Within MACE-MPA-0 (machine-learned potential), a neutral $\mathrm{V_{C}}$ center (site 5 of 6) in PbSi$_{5}$C$_{6}$ [P3m1, trigonal] (36-atom supercell, referenced to the pure elements) is found to have an energy of formation of 3.19 eV. A neutral W vacancy in WSiC2 [P63mc] (32-atom cell, from the pure elements) was studied in DFT (PBEsol), where its energy of formation equals 2.62 eV. A neutral $\mathrm{V_{Nb}}$ center in Nb$_{2}$TaK$_{3}$O$_{9}$ [Amm2, orthorhombic] (30-atom supercell, referenced to the pure elements) was studied in DFT (PBEsol), where its energy of formation equals 14.27 eV. A neutral $\mathrm{V_{W}}$ center (site 1 of 2) in ordered W$_{0.75}$Mo$_{0.25}$Si$_{2}$ [P2/m, monoclinic] (24-atom supercell, referenced to the pure elements) was studied in DFT (PBEsol), where its energy of formation equals 3.34 eV. Within SevenNet-l3i5 (machine-learned potential), a neutral $\mathrm{V_{F}}$ center in cubic AlF$_{3}$ (F-rich limit, 32-atom supercell) is found to have an energy of formation of 6.42 eV. Within DFT (PBE), a neutral $\mathrm{V_{Cd}}$ center in GaInCdO$_{4}$ [Imma, orthorhombic] (28-atom supercell, referenced to the pure elements) is found to have an energy of formation of 5.16 eV. A neutral $\mathrm{Vac_{Ta}}$ center in VTaTi$_{2}$Si$_{4}$ [Pmm2, orthorhombic] (32-atom supercell, referenced to the pure elements) was studied in PET-OMat-S (machine-learned potential), where its energy of formation equals 1.55 eV. A neutral $\mathrm{Sb_{In}}$ center (next to 3 P and 1 Sb) in ordered In$_{0.75}$Ga$_{0.25}$P$_{0.75}$Sb$_{0.25}$ [Pm, monoclinic] (32-atom supercell, referenced to the pure elements) was studied in SevenNet-0 (machine-learned potential), where its energy of formation equals 0.81 eV.